DFT results

LuRuZn₄ (#216) by rVV10 (remark: without LO-TO splitting) -> highest Γ-point phonon frequency 307 cm-1
Ag₃SnTe₄ (#31) by r²SCAN -> E_form -0.13 eV atom⁻¹